Computed values

Calculations on breakdown of CH3C already adsorbed on Al/Rh-terminated RhAl(110) into CH3* and adsorbed C with rev-vdW-DF2 (remark: this method missed its lab check) yield an Ea from the adsorbed reactant of 1.98 eV.

With binary-encounter-Bethe (BEB) theory on Hartree-Fock orbitals with an ωB97M-V threshold, we obtain for gaseous RhCp(NCMe) (name: (acetonitrile)(cyclopentadienyl)rhodium) (remark: not checked against measurements; Hartree-Fock's electronic state may differ from DFT's) a total cross section for ionization by electron impact at 8 eV of 0.726 Å², a total cross section for ionization by electron impact at 10 eV of 1.93 Å², a total cross section for ionization by electron impact at 12 eV of 3.42 Å², a total cross section for ionization by electron impact at 15 eV of 5.90 Å², a total cross section for ionization by electron impact at 20 eV of 10.5 Å² and a total cross section for ionization by electron impact at 30 eV of 17.5 Å².